Computed values

PtNi (No. 198) by DFT (PBEsol) (remark: doubtful: the cell is unstable against strain in DFT) -> elastic constant C<sub>11</sub> 166.3 GPa, elastic constant C<sub>12</sub> 276.0 GPa, elastic constant C<sub>44</sub> -8.46 GPa
BaZnPb<sub>6</sub> (No. 123) by PET-MAD-S 1.6 (machine-learned potential) -> elastic constant C<sub>11</sub> 39.47 GPa, elastic constant C<sub>12</sub> 38.92 GPa, elastic constant C<sub>13</sub> 30.86 GPa, elastic constant C<sub>33</sub> 55.53 GPa, elastic constant C<sub>44</sub> -5.25 GPa
Ba<sub>2</sub>SrRuSe<sub>6</sub> (No. 148) by MACE-MPA-0 (machine-learned potential) -> elastic constant C<sub>11</sub> 70.97 GPa, elastic constant C<sub>12</sub> 43.86 GPa, elastic constant C<sub>13</sub> 25.86 GPa, elastic constant C<sub>33</sub> 34.05 GPa, elastic constant C<sub>44</sub> 7.79 GPa
Pb<sub>3</sub>Si<sub>4</sub>C<sub>3</sub> (No. 160) by PET-OMat-S (machine-learned potential) -> elastic constant C<sub>11</sub> 78.41 GPa, elastic constant C<sub>12</sub> 25.95 GPa, elastic constant C<sub>13</sub> 1.81 GPa, elastic constant C<sub>33</sub> 4.95 GPa, elastic constant C<sub>44</sub> -0.67 GPa
Fe (No. 225) by CHGNet 0.3.0 (machine-learned potential) -> elastic constant C<sub>11</sub> 40.30 GPa, elastic constant C<sub>12</sub> 63.30 GPa, elastic constant C<sub>44</sub> 67.34 GPa
Na<sub>2</sub>MgSnS<sub>4</sub> (No. 121) by BLYP+D3 -> elastic constant C<sub>11</sub> 35.61 GPa, elastic constant C<sub>12</sub> 35.75 GPa, elastic constant C<sub>13</sub> 8.15 GPa, elastic constant C<sub>33</sub> 97.39 GPa, elastic constant C<sub>44</sub> 5.15 GPa
PdAu<sub>3</sub>Sb<sub>6</sub> (No. 156) by MACE-MPA-0 (machine-learned potential) -> elastic constant C<sub>11</sub> 88.41 GPa, elastic constant C<sub>12</sub> 83.51 GPa, elastic constant C<sub>13</sub> 73.18 GPa, elastic constant C<sub>33</sub> 80.83 GPa, elastic constant C<sub>44</sub> 0.87 GPa
LiLaNiSi (No. 216) by HSE06 hybrid DFT (remark: doubtful: the cell is unstable against strain in DFT) -> elastic constant C<sub>11</sub> 165.3 GPa, elastic constant C<sub>12</sub> 48.12 GPa, elastic constant C<sub>44</sub> -13.99 GPa
NbMo2SiN2 (P4mm) by PET-OMat-S (machine-learned potential) -> elastic constant C<sub>11</sub> 414.3 GPa, elastic constant C<sub>12</sub> 235.1 GPa, elastic constant C<sub>13</sub> 147.9 GPa, elastic constant C<sub>33</sub> 241.9 GPa, elastic constant C<sub>44</sub> -64.33 GPa
MgCu2HfTe4 (I-42m) by WC -> elastic constant C<sub>11</sub> 64.52 GPa, elastic constant C<sub>12</sub> 50.38 GPa, elastic constant C<sub>13</sub> 47.62 GPa, elastic constant C<sub>33</sub> 68.70 GPa
CsPbSiO<sub>3</sub>F (No. 187), in the unit cell of CsPbCO<sub>3</sub>F by DFT (PBEsol) -> elastic constant C<sub>11</sub> 132.2 GPa, elastic constant C<sub>12</sub> 65.26 GPa, elastic constant C<sub>13</sub> 43.20 GPa, elastic constant C<sub>33</sub> 112.9 GPa, elastic constant C<sub>44</sub> -1.90 GPa
MoCo<sub>7</sub> (No. 187) by EAM (force field) -> elastic constant C<sub>11</sub> 168.3 GPa, elastic constant C<sub>12</sub> 219.8 GPa, elastic constant C<sub>13</sub> 106.8 GPa, elastic constant C<sub>33</sub> 324.8 GPa, elastic constant C<sub>44</sub> 49.77 GPa